Calculated properties

Q: What does LAK on r2SCAN geometries give for a Ga atom (bonded to 5 O; 2.58 Å from the defect) at interstitial H (charge -1; as a hydroxyl; nearest metals Ga at 2.2 Å, Ga at 2.3 Å, Ga at 2.6 Å, Zn at 2.7 Å and Ga at 2.8 Å) in a-InGaZnO4 model prepared by cooling at 270 K/ps (remark: such values missed their lab check; a learned potential made the glass; metals trap two of the electrons, and in HSE06 such forms are almost never as stable as charge +1; includes a lasting rearrangement of the glass)?
A: The ⁷¹Ga quadrupole coupling constant (C_Q) is -21.7 MHz.